First-principles data

Formula & Symmetry & Case & Method & Remark & Result \\
\hline
CaFeNiSi2 & I-4m2 & - & WC & doubtful: it includes the strain energy of another functional's geometry & formation energy -0.6 eV per atom \\
Co$_4$MoHf$_5$ & #123 & shear strain of +3% between the [100] and [001] directions & GGA-PBEsol & - & net magnetic moment 0.1 μB per atom \\
Ga$_2$CoHf$_6$ & #189 & under an applied pressure of 8 GPa & r²SCAN & - & density of states within about 0.2 eV of the Fermi level 0.971 states/eV per atom \\
AlPt$_2$Mn & #65 & +2% (010) biaxial strain & rVV10 & not the ground state & density of states within about 0.2 eV of the Fermi level 0.522 states/eV per atom; mean Fermi velocity 4.317 10⁵ m/s; spin polarisation near the Fermi level -6.12 %; largest spin moment on one atom 3.824 μB; orbital moment of the most magnetic element 0.053 μB; energy relative to the unstrained cell 6.161 meV/atom \\